Calculated properties

2H-molybdenum ditelluride in P63/mmc, no. 194, two-dimensional structure, thickness of 3 layers
functional: DFT-r2SCAN
E_vac − E_VBM: 5.0 eV
measured: MoTe2 (P63/mmc): ionisation energy 4.9 eV ((0001) face, photoemission)

SrGaAl2As(11-20) slab in P3m1, no. 156, d_slab = 6.4 Å
functional: DFT (LDA)
density of states N(E) averaged over approximately EF ± 0.2 eV: 0.465 states/eV per atom

Sn2SSe in Amm2, sheet, 1 layer
functional: HSE06@PBE
remark: doubtful
theoretical band gap: 1.5 eV

4H-silicon carbide(10-10) slab, H-capped slab of thickness 10.7 Å
functional: HSE06@PBE
EA: 2.0 eV